DFT results

| formula | symmetry | theory | calculated energy gap [eV] |
|---|---|---|---|
| monoclinic K3GaV2O8 | C2 | DFT-r2SCAN | 3.80 |
| orthorhombic BaSr3HfTiO8 | Amm2 | DFT-HSE06 | 4.12 |
| orthorhombic SeO2 | Pbcm | DD-RSH-CAM with spin-orbit coupling | 6.25 |
| monoclinic PbNb2O6 | C2/c | r2SCAN+rVV10 | 3.19 |
| Pt3ZnSi5 | C2/c | DFT-r2SCAN | 0.00 |
| tetragonal BaZnAsF | P4/nmm | DFT-r2SCAN | 0.58 |
| monoclinic Cu5Sc3In2O10 | C2/m | DFT-HSE06 | 2.99 |
| hexagonal TlGaO3 | P63/mmc | DFT-HSE06 | 1.85 |
| tetragonal GaAlTe2 | I4/mcm | r2SCAN+rVV10 | 0.49 |
| trigonal Tl32BiO3(PO4)(P2O7)7 | P3m1 | DFT-HSE06 | 2.18 |
| Na2Si2O5 | P2/c | DFT-r2SCAN | 5.11 |
| TiV2O7 | R-3 | r2SCAN+U | 2.67 |
| monoclinic NiTiF8 | C2 | DFT-HSE06 | 3.37 |
| PbFCl-type YOCl | - | an optimally tuned hybrid with spin-orbit coupling | 7.14 |
| orthorhombic TaW2 | Cmcm | DFT-r2SCAN | 0.00 |
| monoclinic Cu6PtO8 | C2/m | DFT-r2SCAN | 0.00 |
| CsMo3Se3 | P63/m | DFT-HSE06 | 0.00 |
| TlIn5Hf2(BO3)8 | R-3 | DD-r2SCANH with spin-orbit coupling | 5.17 |
| tetragonal La4Pd2HfTe8 | I-4 | r2SCAN+rVV10 | 0.82 |
| WBTe3 | P-3m1 | DFT-HSE06 | 1.37 |
| rhombohedral MgIn10Se10S6 | R3m | DFT-HSE06 | 0.97 |
| triclinic AlGeO2(AsO4) | P1 | DFT-HSE06 | 5.36 |
| cubic Ac3Au3Sb4 | I-43d | DFT-r2SCAN | 0.72 |
| K2BeS2 | Ibam | DFT-r2SCAN | 3.84 |